- GeIr$_2$Se$_3$ [No. 148], without spin polarization: r2SCAN+rVV10 formation energy per atom -0.3 eV atom⁻¹